DFT results

Formula & Space group & Method & Computed E$_{g}$^dir − E$_{g}$ (DD-RSH-CAM) [eV] \\
\hline
Ca3AsBr3 & Pm-3m & DD-RSH-CAM with spin-orbit coupling & 0.00 \\
RbNaBr2 & R-3m & DD-RSH-CAM with spin-orbit coupling & 0.00 \\
orthorhombic CsAgCl$_{2}$ & - & DD-RSH-CAM with spin-orbit coupling & 0.43 \\
LiGeBr3 & R3c & DD-RSH-CAM with spin-orbit coupling & 0.00 \\
Na$_{4}$SrP$_{2}$ & No. 166 & DD-RSH-CAM with spin-orbit coupling & 0.02 \\
cotunnite-type lead dibromide & No. 62 & DD-RSH-CAM with spin-orbit coupling & 0.09 \\
rubidium hydrogen sulfide & No. 129 & DD-RSH-CAM with spin-orbit coupling & 0.31 \\
Na(NH$_{3}$)I & No. 9 & DD-RSH-CAM with spin-orbit coupling & 0.00 \\
ZnAlSbSe & No. 31 & DD-RSH-CAM with spin-orbit coupling & 0.01 \\
cubic AsBr₃Mg₃ & - & DD-RSH-CAM with spin-orbit coupling & 0.07 \\
K$_{3}$InP$_{2}$ & No. 72 & DD-RSH-CAM with spin-orbit coupling & 0.02 \\
Na$_{2}$CdSiS$_{4}$ & No. 82 & DD-RSH-CAM with spin-orbit coupling & 0.27 \\
KCaIBr$_{2}$ & No. 63 & DD-RSH-CAM with spin-orbit coupling & 0.00 \\
InGa$_{3}$AsP$_{3}$ & No. 8 & DD-RSH-CAM with spin-orbit coupling & 0.00 \\
CdGaAlTe$_{4}$ & No. 82 & DD-RSH-CAM with spin-orbit coupling & 0.18 \\
Cs$_{2}$CdH$_{4}$ & No. 139 & DD-RSH-CAM with spin-orbit coupling & 0.36 \\